one Au atom adsorbed on suspended graphene with an SW(55-77) defect, where it lands by r²SCAN+rVV10 (remark: the atom heals the defect) => QTAIM charge of Au -0.07 e, Hirshfeld moment on Au 0.78 μ_B, total magnetisation 1 μ_B, minimum Au–C separation 2.36 Å
one Au atom adsorbed on a freestanding 1H-MoS₂ monolayer bearing one upper-surface V_S, at 4% biaxial tension, where it lands from above by r²SCAN+rVV10 => QTAIM charge of Au -0.26 e, Hirshfeld moment on Au 0.09 μ_B, total magnetisation 1 μ_B, minimum Au–Mo separation 2.71 Å